We ran r2SCAN meta-GGA on amorphous indium gallium oxide (In:Ga = 1:1 in atomic ratio) with interstitial fluorine (fluoride site at q = -1, F–In bond lengths 2.17, 2.18 and 2.24 Å, E_F at the CBM, referenced to ½F2) (remark: a learned potential made the glass; not checked against measurements; one site in one model) and found that its formation energy (charge -1) is -2.93 eV.
We ran DFT (PBEsol) on substitutional Ti at the Al site of the Σ5 (310)[001] symmetric tilt grain boundary in CsCl-type NiAl (Γ = 1/0.78 atoms/nm²) (remark: not checked against measurements) and found that its segregation energy from a substitutional site in bulk NiAl (negative if bound) (most stable site) is -0.25 eV.
When a Zn substitutional on Ti in C54 TiSi2 is calculated with DFT (PBEsol) (remark: not checked against measurements), the change in formation energy at a hydrostatic volume change of -1.5% is 21 meV, the change in formation energy at a hydrostatic volume change of +1.5% is -25 meV, the change in formation energy at -2% biaxial strain in the (001) plane is -68 meV, the change in formation energy at +2% biaxial strain in the (001) plane is -34 meV, the change in formation energy at -1% strain under uniaxial stress along [100] is -32 meV and the change in formation energy at +1% strain under uniaxial stress along [100] is 21 meV.
We ran r2SCAN on r2SCAN+rVV10 geometries on a surface O atom (bonded to 2 H and Hf; donating an H bond to O; 1.1 Å below the adsorbate-free surface's top heavy atom) beside reacted MoOCl4 (split into Cl3MoO (on O) and Cl (on Hf)) on a-HfO2 with OH coverage of 6.7 nm⁻² (surface concentration Γ = 0.84 nm⁻²) (remark: one small patch, and a learned potential made the glass; other products may be lower) and found that its Bader charge of O (ground state) is -1.30 e and its Bader charge of O (with the core hole, counting its charge) is -0.87 e.
When an O atom (bonded to 4 In; 3.37 Å from the defect) at an O vacancy holding one H (charge -1; as H on metal; the missing O was bonded to 4 In; nearest metals In at 2.2 Å, In at 2.4 Å, In at 2.5 Å, In at 2.6 Å and In at 2.6 Å) in amorphous multicomponent oxide with In, Ga and Zn cations in a mole ratio of 10:1:1 is calculated with HSE06 on r2SCAN geometries (remark: such values missed their lab check; a learned potential made the glass; it may ionize in a larger cell; metals trap two of the electrons, and in HSE06 such forms are almost never as stable as charge +1), the quadrupole coupling C_Q of ¹⁷O is -2.23 MHz.
We ran PBEsol on r2SCAN geometries on Hf substituting for Rh at an intrinsic stacking fault (ISF) on (111) in Rh (space group Fm-3m) (remark: not checked against measurements) and found that its segregation energy (on the site nearest the fault plane, negative if bound) is -0.195 eV.
We ran LC-ωPBE-D3(BJ)/SMD//B3LYP-D4 on the aqueous cleavage of the Si-O bond of Si(OH)2-O in the ring Si(OH)2O(Si(OH)2O)2 (a cluster model of strained SiO2) by OH⁻ (3 additional explicit H₂O, etchant at 1 mol L⁻¹, alternative pathway (associative) rather than the lowest found) (remark: this method missed its lab check) and found that its Gibbs energy barrier at 25 °C (largest rise from the reactants or any minimum reached first) is 57.3 kJ/mol.
We ran rev-vdW-DF2//r2SCAN+rVV10 on the reaction BuSH → SBu* + H* (by S-H scission, opening one of the surface's Si-O bonds; BuSH = butanethiol) on dried amorphous SiO2, with strained, exposed Si and 1.4 free OH per nm² (1.45 nm² cell) (remark: not checked against measurements; one patch of a glass that a learned potential made; the slab has a lower form) and found that its reaction energy (from the separated reactants to the adsorbed products) is -1.85 eV.
When a substitutional O atom in diamond cubic Si (space group Fd-3m) (charge -1, C2v symmetry, local vibrational mode: the highest of 2, an asymmetric Si-O-Si stretch) is calculated with r2SCAN meta-GGA, the share of the mode's kinetic energy (on the defect's O) is 0.78, the share of the mode's kinetic energy (on a Si 1.68 Å from the defect's O, the higher in share of 2 such) is 0.11, the share of the mode's kinetic energy (on a Si 1.68 Å from the defect's O, the lower in share of 2 such) is 0.11 and the angle of the motion from a ⟨110⟩ direction (for the defect's O) is 0 degrees.
We ran a collision-limit estimate on PBE0-D3(BJ) on the gas-phase reaction InMe2(NHtBu) → InMe2 + NHtBu (remark: not checked against measurements) and found that its log10 of an upper bound on the high-pressure rate constant in s⁻¹ (200 °C) is -10.9, its log10 of an upper bound on the high-pressure rate constant in s⁻¹ (300 °C) is -5.5 and its log10 of an upper bound on the high-pressure rate constant in s⁻¹ (400 °C) is -1.7.
When the gas-phase electron-impact dissociative ionization Mo(O2CH) + e⁻ → Mo⁺ + O2CH + 2e⁻ is calculated with ωB97M-V//ωB97X-D3(BJ) (remark: not checked against measurements), the thermochemical threshold energy at 0 K is 10.71 eV.
When the reaction O-[C4H12NSi]* + Hf(NMe2)4 → O-Hf(NMe2)3* + [C4H12NSi]NMe2 (Hf(NMe2)4 = tetrakis(dimethylamido)hafnium) at a full inhibitor layer of bis(dimethylamino)dimethylsilane (bound by SiMe2(NMe2)2 + H* → SiC4H12N* + C2H7N; 1.4 per nm²), less one molecule per cell, on Cu2O(100) with 5.6 bridging OH per 100 Å² (model for the native oxide on copper) (lateral cell area 1.43 nm², under 10 Pa of gas) is calculated with transition-state theory on r2SCAN+rVV10 (remark: not checked against measurements; with estimated vibrations), the log10 of the net rate per site in s⁻¹, ignoring competing reactions (150 °C) is -9.9, the log10 of the net rate per site in s⁻¹, ignoring competing reactions (250 °C) is -9.0 and the log10 of the net rate per site in s⁻¹, ignoring competing reactions (350 °C) is -8.4.
When an O atom (bonded to 1 In and 3 Zn; 2.95 Å from the defect) at an O vacancy holding two H (charge +2; as one H on metal and a hydroxyl; the missing O was bonded to 1 In and 3 Zn; nearest metals Zn at 1.9 Å, Zn at 2.2 Å, In at 2.3 Å, Zn at 2.8 Å and Zn at 3.1 Å) in amorphous In-Zn oxide (In:Zn = 1:5) is calculated with r2SCAN meta-GGA (remark: such values missed their lab check; a learned potential made the glass), the quadrupole coupling C_Q of ¹⁷O is -3.54 MHz and the field-gradient asymmetry η is 0.81.
We ran harmonic transition-state theory on RPBE//rev-vdW-DF2 on the surface reaction Si(CH3)3(OC(CF3)(CHC(CF3)(O)))(ads) → Si(CH3)2(OC(CF3)(CHC(CF3)(O)))(ads) + CH3(ads) on Ir(111) and found that its log10 of the backward rate constant in s⁻¹ (300 °C, per site at unit coverages) is -6.3 and its log10 of the reaction probability per collision from the gas (300 °C) is -27.4.
We ran PBEsol on r2SCAN+rVV10 geometries on a free-standing (010) slab of monoclinic (P21/c) ZrO2 with 6 cation layers (H2O adsorbed on both faces, 4 per 27 Å² on each) (remark: not checked against measurements) and found that its energy relative to the bulk monoclinic (P21/c) phase and free H2O at 0 K is -305.7 meV per cation.
We ran LDA on rescaled PBEsol geometries on the close-packed A-step edge (square microfacet) on the (111) face of Al (space group Fm-3m) (one atomic layer in height, derived from (112) without reconstruction, steps separated by terraces of width 6.6 Å) (remark: such dipoles came out smaller than the few measured ones) and found that its step dipole moment per period (positive if it lowers the work function) is -0.053 D.